Within r2SCAN+rVV10, a Br atom (bonded to Ti of the surface) of reacted HBr (split into Br (on Ti) and H (on Ti)) on clean TiN(100) surface (coverage 0.86 per nm²) (remark: other products may be lower) is found to have a Br–Ti(surf) bond length of 2.52 Å and a perpendicular height above the outermost heavy atom of the adsorbate-free substrate of 2.6 Å.